Calculated properties

1. SnSe2 (P63/mmc): rVV10 DOS within ~0.2 eV of E$_F$ 0.478 states/eV per atom, total energy relative to the octahedrally coordinated 1T polytype 174.5 meV per atom
2. cubic Ni$_4$N, under biaxial strain of -2.4% in the (001) plane, other dimensions fixed: r2SCAN DOS within ~0.2 eV of E$_F$ 1.331 states/eV per atom, spin polarization ratio near the Fermi energy -59.40 %, largest local spin magnetic moment μ$_{spin}$ 0.760 Bohr magnetons, strain energy per atom 20.82 meV per atom, ⟨σ$_∥$⟩ (tension positive) -14.93 GPa
3. Hg$_2$Au$_3$ (I4/mmm, #139): LDA (remark: doubtful) DOS within ~0.2 eV of E$_F$ 0.327 states/eV per atom
4. rhombohedral Al1 H6 Ti1 (R-3, rhombohedral), on the lattice of CrAlH6: HSE06 (remark: doubtful: the run may have ended in a false, metastable or unconverged electronic or spin state) DOS within ~0.2 eV of E$_F$ 0.226 states/eV per atom
5. NiPt$_2$W (I$\bar{4}$m2, #119): PBEsol DOS within ~0.2 eV of E$_F$ 0.661 states/eV per atom, average v$_F$ 3.949 10⁵ m/s, G$_{VRH}$ 115.8 GPa, Hill Young's modulus E$_H$ 308.0 GPa, elastic constant C$_{11}$ 402.8 GPa, elastic constant C$_{12}$ 273.4 GPa
6. AlTi$_3$ (I4/mmm, #139): LDA DOS within ~0.2 eV of E$_F$ 1.026 states/eV per atom, average v$_F$ 2.381 10⁵ m/s, energy relative to the P63/mmc phase 26.53 meV per atom
7. CoAl4 (I4/mmm), +2.25% shear strain between [110] and [001]: rSCAN DOS within ~0.2 eV of E$_F$ 0.393 states/eV per atom
8. Ga$_2$AuSc$_3$ (P4/mmm, #123): HSE06 DOS within ~0.2 eV of E$_F$ 0.459 states/eV per atom
9. TiP-type ZrAs (P63/mmc), started as P63/mmc: WC DOS within ~0.2 eV of E$_F$ 0.304 states/eV per atom
10. Ni$_8$V (I4/mmm, #139): r2SCAN DOS within ~0.2 eV of E$_F$ 0.944 states/eV per atom, spin polarization ratio near the Fermi energy -60.63 %, largest local spin magnetic moment μ$_{spin}$ 0.491 Bohr magnetons
11. PbSnHg$_2$As$_4$ (I$\bar{4}$2m, #121): HSE06 DOS within ~0.2 eV of E$_F$ 0.077 states/eV per atom, G$_{VRH}$ 23.85 GPa, Hill Young's modulus E$_H$ 62.21 GPa, elastic constant C$_{11}$ 73.11 GPa, elastic constant C$_{12}$ 42.55 GPa, elastic constant C$_{13}$ 43.06 GPa
12. Zn$_2$TiGe (P4/mmm, #123): r²SCAN+SOC DOS within ~0.2 eV of E$_F$ 0.298 states/eV per atom, average v$_F$ 6.473 10⁵ m/s